Calculated properties

PBEsol on HSE06 geometries gives an arsenic–gallium divacancy (Va_As–Va_Ga) in GaAs (charge -1, spin 1/2, about Cs symmetry, nucleus: As with 4 Ga at 2.44 to 2.49 Å, 2.47 Å from the atom with the most spin, mean of 2 alike) (remark: this charge is never the stable one) a net spin on the atom (in its Voronoi cell) of 0.037 electrons. DFT-PBEsol predicts that a periodic (100) heterostructure of rutile-structured TiO₂ and GeO₂ (3 and 1 cation planes in turn, stress-free, space group P2/m, the ideal rutile cell's axes) (remark: not checked against measurements) has a lattice constant a of 4.563 Å, a lattice constant b of 4.558 Å, a lattice constant c of 2.918 Å, a volume per formula unit of 30.35 Å³ and a largest deviation of a cell angle from 90° of 0.2 degrees. DD-r²SCAN predicts that a Ge substitutional on Al (Ge_Al) in AlN (net spin 0 μB at charge +1 and 1 μB at charge 0) (remark: one charge is never the lowest (negative U); from an extrapolated curve; such values missed their lab check) has a relaxation energy (charge 0, from the geometry of charge +1) of 1.46 eV and a Huang Rhys factor (charge 0, from the geometry of charge +1) of 30. ωB97M-V/C-PCM//B3LYP-D4 predicts that Si–Si bond cleavage by HF in water at the (100)-like SiH(OH)-Si edge site of the H-terminated Si10 cage cluster (3 further explicit waters, etchant at 1 mol/L, associative path) (remark: this method missed its lab check; in ωB97M-V/SMD it lies below a neighboring minimum, so is no barrier from that side) has a Gibbs energy of the first transition state relative to the separated reactants (Si-F forms and 2 H transfers, 25 °C) of 66.4 kJ/mol. r²SCAN+rVV10 predicts that HBr adsorbate on the (010) face of fluorinated β-Ga₂O₃, 2.9 terminal F/nm² and 8.7 bridging F/nm² (coverage 0.73 per nm², intact) (remark: not checked against measurements; the surface is metastable, as it has a lower form; at best metastable, as a reacted form is lower in r2SCAN+rVV10) has an adsorption energy (negative if bound) of -0.74 eV. HSE06 on r²SCAN geometries predicts that an O atom (bonded to 1 In and 2 Ga; 3.12 Å from the defect) at interstitial H (charge -1; as H on metal; nearest metals Ga at 1.5 Å, In at 1.9 Å, In at 3.1 Å, Ga at 3.2 Å and Ga at 3.2 Å) in a-In-Ga-O (cation ratio In:Ga = 1:1) (remark: such values missed their lab check; a learned potential made the glass; usually not the lowest form at this charge; the sign means little, as η is near 1) has a quadrupole coupling C_Q of ¹⁷O of 4.66 MHz. LC-ωPBE-D3(BJ)/SMD//B3LYP-D4 gives the wet-etch reaction in which aqueous HF₂⁻ breaks the Ge-Ge bond of germanium modeled as a Ge(GeH₃)₂F-GeH₃ cluster (3 further explicit waters, etchant at 1 mol/L, associative path) (remark: this method missed its lab check; the change with temperature is unreliable; ωB97M-V's barriers for Ge and SiGe are far above those from measured etch rates) a log10 of the Eyring rate per bond in s⁻¹ (80 °C, 1 mol/L of etchant) of -10.2. r²SCAN+rVV10 with HSE06 band edges predicts that O on N's site in h-BN in P63/mmc (in the growth that favours it most, with chemical potentials relative to the elements of -4.17 eV for O and -2.61 eV for N) (remark: not checked against measurements) has a formation energy with Fermi level at valence band top (charge +1) of -1.54 eV, a formation energy with Fermi level at valence band top (charge -1) of 7.74 eV and a formation energy with Fermi level in mid gap of 1.21 eV. optB88-vdW//r²SCAN+rVV10 gives the reaction [C5H7O2]* + WCl5 → Cl* + [C5H7O2]WCl4* at a full inhibitor layer of acetylacetone (enol) (bound by Hacac → C5H7O2* + ½ H2; 2.7 per nm²) on bare (110) face of tungsten (1.48 nm² cell) (remark: not checked against measurements; from a constrained structure, not a true saddle; the adsorbed precursor is ionized, so this holds only at about one per cell; the top may be a constrained point on the way into the layer) an activation barrier (from the adsorbed state) of 1.18 eV. r²SCAN+rVV10 predicts that wz-ZnO with a cation-site Cd concentration of 4.17% (stress-free, one quasi-random Zn46Cd2O48 cell) (remark: this method missed its lab check) has an optical permittivity perpendicular to c of 4.49 and an optical permittivity along c of 4.55. r²SCAN with spin–orbit coupling predicts that Li2CdPb in Fm-3m (r2SCAN structure) has a product ρλ of resistivity and mean free path (constant mean free path) of 14.0 ×10⁻¹⁶ Ω m². PBEsol on HSE06 geometries predicts that a Fe–H defect pair (Fe_Ga–Hᵢ) in GaN (charge +1, spin 5/2, about C3v symmetry, nucleus: Ga with 4 N at 1.94 to 1.95 Å, 3.32 Å from the atom with the most spin, mean of 6 alike) (remark: the isotropic part lacks core polarization) has an isotropic ⁶⁹Ga hyperfine coupling a of 13.2 MHz and an axial ⁶⁹Ga hyperfine coupling b (A∥ = a + 2b) of 1.57 MHz. HSE06 ΔSCF on r²SCAN geometries gives a Sn–H defect pair (Sn_Si–Hᵢ) in alpha-quartz SiO₂ in P3₂21 (charge -1, atom: Sn with 3 O at 2.04 to 2.08 Å, part of the defect) (remark: such values missed their lab check, which had only other elements) a core-level Sn 3d binding-energy shift (relative to Sn on Si's site at charge 0) of -3.05 eV. B2GP-PLYP-D3(BJ)//ωB97X-D3(BJ) gives gaseous BCl3(PH3) (name: trichloro(phosphine)boron) (remark: not checked against measurements; DFT may falsely share the charge between the ion's pieces) an adiabatic ionization energy (the cation is in loosely held pieces) of 9.41 eV. detailed balance with unit sticking on optB88-vdW//rev-vdW-DF2 predicts that Al(CH₃)Cl₂/IrAl(110) with mixed Al/Ir termination (remark: the same calculation in rev-vdW-DF2 missed its lab check on binding energies) has a log10 of the desorption rate constant in s⁻¹ (200 °C) of -2.6, a log10 of the desorption rate constant in s⁻¹ (300 °C) of 0.8 and a log10 of the desorption rate constant in s⁻¹ (400 °C) of 3.2. ωB97M-V//ωB97X-D3(BJ) gives the gas-phase electron-impact dissociative ionization e + HOBr → OH⁺ + Br + 2e (remark: not checked against measurements) a thermochemical threshold energy at 0 K of 15.00 eV. DFT-PBEsol predicts that B1-phase ZnO with Li occupying 25% and Sc occupying 25% of cation sites (stress-free, one quasi-random Zn24Li12Sc12O48 cell) (remark: not checked against measurements) has a lattice constant a of 4.280 Å. DFT (r2SCAN) gives N at the coincidence interface between Cu(111) and N-terminated TiN(111) (one solute atom per 0.66 nm², matched at 4:3 surface cells, rotated by 30°, TiN strained by -2.4% and -2.4%) (remark: not checked against measurements; an idealized interface, with no sites tried inside the TiN) a free-surface segregation energy from an interstitial site in bulk Cu (negative if bound) (solute on the Cu fracture surface) of -0.67 eV. RPBE ΔSCF on r²SCAN+rVV10 geometries gives a surface Mo atom (bonded to H and 10 Mo; level with the adsorbate-free surface's top heavy atom; one of 4 alike) beside reacted H2Se (split into Se (on Mo) and 2 × H (on Mo)) on bare Mo(110) (coverage 0.89 per nm²) (remark: its lab check passed, but had no case like this; other products may be lower) a core-level Mo 3d5/2 binding energy (from the Fermi level, calibrated to one measured line) of 227.73 eV and a core-level Mo 3d5/2 binding-energy shift (relative to the substrate's own line) of -0.17 eV. r²SCAN ΔSCF predicts that a Ga atom (neighbours O at 1.81, 1.82 and 1.91 Å; H at 1.57 Å; nearest metal Ga at 2.85 Å; 1.57 Å from the defect) at an O vacancy holding two H (charge 0; as two H on metals; the missing O was bonded to 1 In, 1 Ga and 2 Zn; nearest metals In at 1.9 Å, Ga at 2.0 Å, Zn at 2.1 Å, Zn at 2.2 Å and Zn at 3.6 Å) in a-InGaZnO (In:Ga:Zn = 2:1:1) (remark: not checked against measurements; a learned potential made the glass) has a core-level Ga 2p binding-energy shift (relative to its element's mean in the defect-free film) of 0.00 eV. BEEF-vdW on rev-vdW-DF2 geometries predicts that an ordered monolayer of the carboxylic acid C5H10O2 (R-COOH → RCOO* + ½ H2, R = butyl) on bare Au(111) (3.92 molecules per nm², 2 per cell) (remark: this kind of calculation missed its lab check; such changes were mostly too negative; without the herringbone reconstruction) has a change in work function on coating of -0.48 eV. DD-PBE0 gives fluorine substituting for oxygen in amorphous indium gallium zinc oxide (In:Ga:Zn = 2:2:1) (at an O site originally bonded to Ga at 1.87 Å, Ga at 1.90 Å, In at 2.33 Å) (remark: a learned potential made the glass; not checked against measurements; one site in one model) a transition level below conduction band (+1/-1) of -0.67 eV. ωB97X-D3(BJ) gives gaseous IrH2Cl2⁺ (triplet, cation of: dichlorodihydridoiridium) a Ir-H distance (center to ligand) of 1.536 Å, a Ir-Cl distance (center to ligand) of 2.138 Å, a Cl-Ir-Cl angle of 170 degrees, a Cl-Ir-H angle of 94 degrees and a H-Ir-H angle of 85 degrees. HSE06 on r²SCAN+rVV10 geometries predicts that HfO₂, polar orthorhombic phase (Pca21) ((011) film at +3% biaxial strain) (remark: not checked against measurements) has a calculated band gap of 6.14 eV.